First-principles data

## SrZn5 (space group P6/mmm)
r2SCAN results
volumetric mass density: 6.31 g/cc
decomposition energy (negative if stable): 27 meV per atom
crystal binding energy relative to isolated atoms: 1.76 eV atom⁻¹
density of states at the Fermi level: 0.33 per eV per atom

## V2SeBr3 (space group Ima2)
r2SCAN+U results
volumetric mass density: 4.51 g/cc
decomposition energy (negative if stable): 62 meV per atom

## Li8CrO6 (space group P63cm)
r2SCAN results
volumetric mass density: 2.44 g/cc
decomposition energy (negative if stable): 6 meV per atom
crystal binding energy relative to isolated atoms: 4.31 eV atom⁻¹

## Li2MgAg (space group Fm-3m)
PBE results
volumetric mass density: 3.49 g/cc
decomposition energy (negative if stable): 30 meV per atom
crystal binding energy relative to isolated atoms: 1.97 eV atom⁻¹
density of states at the Fermi level: 0.40 per eV per atom

## zinc fluoride (space group R-3m), ISPIN = 1
r2SCAN+rVV10 results
volumetric mass density: 5.05 g/cc
crystal binding energy relative to isolated atoms: 3.68 eV atom⁻¹
expt.: ZnF2 (P42/mnm): cohesive energy = 3.63 eV per atom (heats of formation); ZnF2 (tetragonal, P42/mnm): density = 4.9 g/cm³

## LaPdBi2 (space group P4/nmm)
r2SCAN+rVV10 results
volumetric mass density: 10.17 g/cc
decomposition energy (negative if stable): 4 meV per atom
crystal binding energy relative to isolated atoms: 4.26 eV atom⁻¹
density of states at the Fermi level: 0.67 per eV per atom

## NaBeN (space group Cmce)
r2SCAN+rVV10 results
volumetric mass density: 2.39 g/cc
decomposition energy (negative if stable): -42 meV per atom
crystal binding energy relative to isolated atoms: 4.05 eV atom⁻¹

## GdCoSi (space group P4/nmm)
r2SCAN results
volumetric mass density: 7.71 g/cc
decomposition energy (negative if stable): -39 meV per atom
crystal binding energy relative to isolated atoms: 5.14 eV atom⁻¹
density of states at the Fermi level: 0.53 per eV per atom

## gold(III) fluoride (space group I4/mcm)
r2SCAN+rVV10 results
volumetric mass density: 5.83 g/cc
decomposition energy (negative if stable): 134 meV per atom
crystal binding energy relative to isolated atoms: 2.64 eV atom⁻¹
density of states at the Fermi level: 0.14 per eV per atom
expt.: AuF3 (P6122): density = 6.75 g/cm³ (293 K)

## Rb2NaCrF5 (space group P4/mmm)
r2SCAN results
volumetric mass density: 3.67 g/cc
decomposition energy (negative if stable): 106 meV per atom
crystal binding energy relative to isolated atoms: 4.05 eV atom⁻¹

## K2PdBr2F2 (space group Pmm2)
r2SCAN+rVV10 results
volumetric mass density: 3.77 g/cc
decomposition energy (negative if stable): 36 meV per atom
crystal binding energy relative to isolated atoms: 3.41 eV atom⁻¹

## Ra2AuSb (space group Fm-3m)
r2SCAN results
volumetric mass density: 8.39 g/cc
decomposition energy (negative if stable): 6 meV per atom
crystal binding energy relative to isolated atoms: 3.23 eV atom⁻¹